DFT results

crystal & space group & system & method & remark & formation energy E_f [eV] \\
\hline
ditungsten trinitride & No. 8 & neutral tungsten self-interstitial, 30-atom cell, W-rich & vdW-DF2 & doubtful: it includes the strain energy of another functional's geometry & 3.6 \\